Calculated properties

HfGeO4 (I4_1/amd) by r2SCAN meta-GGA -> Hill shear modulus 98.19 GPa, isotropic Young's modulus in the Voigt–Reuss–Hill (VRH) scheme 257.3 GPa, elastic constant C11 403.9 GPa, elastic constant C12 89.58 GPa, elastic constant C13 149.4 GPa